First-principles data

Hf-doped Σ3 (111)[11̄0] symmetric tilt grain boundary of fcc Cu, ground-state solute position, one solute per 0.66 nm² of boundary | DFT (r2SCAN) | nearest Cu neighbour distance from the Hf solute: 2.61 Å | net atomic charge of the Hf solute (Bader): 1.55 e | V_Voronoi of the Hf solute: 12.7 Å^3
ordered Hf₀.₅Zr₀.₅O₂ (No. 7), C–N defect pair (C_O–N_O), alloy with ordered site occupancies, energetically preferred defect structure taken separately for each charge | DFT (r2SCAN) (remark: not checked against measurements) | relaxation volume of the defect with charge 0: 3.3 Å^3